According to HSE, ErPO4 (I41/amd) (remark: 4f levels left out) has a calculated least direct gap of 8.10 eV and a calculated band gap with spin-orbit coupling of 8.09 eV.